We ran r²SCAN on a regular Si-O bond near the interface of SiO2 on the polar faces of GaN (1.3 Å into the amorphous SiO2 from interface 1, the Ga face, (0001), of GaN against SiO2, total charge 0, reaction: Si-O + NH3 → Si-NH2 + H-O) (remark: one path at one site in one model; not checked against measurements) and found that its energy of the initial state relative to the neutral site alone and NH3 in the gas is -1.57 eV, its energy of the transition state relative to the neutral site alone and NH3 in the gas is 1.79 eV and its energy of the final state relative to the neutral site alone and NH3 in the gas is -1.20 eV.